Simulation summary

At the PBEsol level, a neutral vacancy on the indium sublattice in In$_3$Al$_2$GaN$_6$ (P31m, No. 157) (cell size N$_{atoms}$ = 36) shows an average displacement of first-nearest-neighbor atoms away from the defect site of 0.049 Å and a maximum host-atom displacement of 0.229 Å.
According to PBE, a (001) film of CsCl (about 11 Å thick, with Rb for the outermost Cs) has a CBM depth below vacuum of 1.52 eV.
According to PBE, Si substituting for As in ThCr2Si2-type BaRu2As2 (I4/mmm) (1 in 10) has a substitution energy E$_{sub}$ of 0.19 eV.
According to SevenNet-0 (machine-learned potential), CdZn$_2$O$_3$ (Imm2, No. 44) has a formation energy per atom of -1.31 eV/atom.